Simulation summary

Compound, Space group, System, Theory, Result
MgHgSe2, "P3m1, #156", -, r²SCAN+rVV10 and r²SCAN, effective e33 along the optimum direction 0.39 C/m²; highest longitudinal piezoelectric charge constant d 9.4 pC/N; largest shear piezoelectric strain coefficient 16.3 pC/N; magnitude of the hydrostatic piezoelectric coefficient dh 0.5 pC/N; maximum longitudinal piezoelectric voltage coefficient g33* 92.9 mV m/N; maximum thickness-mode electromechanical coupling coefficient k_t² 2.0 %
Pt2In3, "P-3m1, #164", platinum 4f7/2 core state, HSE06, EB referred to the Fermi level 70.70 eV